First-principles data

When an O atom (bonded to 1 Ga and 2 Zn; 3.43 Å from the defect) at an O vacancy holding two H (charge +2; as one H on metal and a hydroxyl; the missing O was bonded to 1 Ga and 3 Zn; nearest metals Ga at 1.9 Å, Zn at 1.9 Å, Zn at 2.1 Å, Zn at 2.8 Å and Zn at 3.3 Å) in amorphous Ga-Zn oxide (Ga:Zn = 1:2) is calculated with r²SCAN (remark: such values missed their lab check; a learned potential made the glass; the sign means little, as η is near 1), the oxygen-17 quadrupolar coupling C_Q is -4.33 MHz and the quadrupole asymmetry parameter η is 0.92.
We ran r²SCAN with semicore states on an O atom (bonded to 3 In and 1 Ga at 1.86 to 2.59 Å) in non-crystalline In–Ga–Zn oxide with [In]:[Ga]:[Zn] = 4:1:1 (pristine, quenched model 4) (remark: such values missed their lab check; a learned potential made the glass) and found that its oxygen-17 quadrupolar coupling C_Q is -3.23 MHz.
When an O atom (bonded to 3 In and 1 Zn at 2.07 to 2.17 Å) in amorphous InGaZnO4 (cooled at 270 K/ps) (defect-free, quenched sample 5) is calculated with HSE06 on r²SCAN geometries (remark: such values missed their lab check; a learned potential made the glass), the oxygen-17 quadrupolar coupling C_Q is 1.77 MHz.
We ran HSE06 on r²SCAN geometries on an O atom (bonded to 1 In and 3 Zn; 3.54 Å from the defect) at an O vacancy holding one H (charge +1; as H on metal; the missing O was bonded to 2 In and 2 Zn; nearest metals Zn at 1.8 Å, Zn at 2.3 Å, In at 2.5 Å, In at 2.6 Å and Zn at 2.8 Å) in amorphous indium-zinc oxide (1:3 In:Zn) (remark: such values missed their lab check; a learned potential made the glass) and found that its oxygen-17 quadrupolar coupling C_Q is -2.66 MHz.